Simulation summary

Task: estimate the HSE06 ΔSCF on r²SCAN+rVV10 geometries result for an N atom (in C12H29N3Ta; bonded to 2 C and Ta; N-C 1.46 to 1.47 Å, N-Ta 2.02 Å) of the adsorbed product of the step O-H* + Ta(NtBu)(NEt2)3 → O-Ta(NtBu)(NEt2)2* + HNEt2 on hydroxylated (-111) surface of monoclinic ZrO2 with 4.5 bridging OH groups per nm² (adsorbate coverage of 0.75 per nm²) (remark: not checked against measurements; the product may have lower forms).
Answer: core-level nitrogen 1s binding-energy shift relative to N bonded to 2 C and Ta in gaseous Ta(NtBu)(NEt2)3 -0.50 eV

Task: estimate the HSE06 ΔSCF on r²SCAN+rVV10 geometries result for an N atom (in a molecule with no bond to the surface; bonded to 3 C and Al) of intact adsorbed AlH3(NMe3) on hydroxylated α-cristobalite SiO2(101) (single silanols, 4.9 OH/nm²) (adsorbate coverage of 0.61 per nm²) (remark: not checked against measurements).
Answer: core-level N 1s binding-energy shift (relative to N bonded to 3 C and Al in gaseous AlH3(NMe3)) 0.20 eV

Task: estimate the r²SCAN ΔSCF on r²SCAN+rVV10 geometries result for an N atom (bonded to 2 C, and to Zn of the surface) of intact adsorbed pyridine on hydroxylated wurtzite ZnO(0001) with a bridging OH density of 5.6 × 10¹⁴ cm⁻² (adsorbate coverage of 0.92 per nm²) (remark: not checked against measurements; the slab has an unscreened polarization field; a bond of the surface opens; less sure, as electrons probably drifted into a level that the hole pulls down).
Answer: N 1s CLS relative to N bonded to 2 C in gas-phase pyridine -1.03 eV and final-state (screening) part of the N 1s shift (relative to N bonded to 2 C in gaseous pyridine) -1.94 eV

Q: What does HSE06 ΔSCF on r²SCAN+rVV10 geometries give for an N atom (bonded to 2 C and Si, and to In of the surface) of intact adsorbed SiMe3(NMe2) on In0.5Ga0.5As(110) (clean surface) (adsorbate coverage of 0.69 per nm²) (remark: not checked against measurements; the alloy is an ordered stand-in)?
A: The N 1s CLS (reference: N bonded to 2 C and 1 Si in gaseous TMSDMA) is 0.39 eV.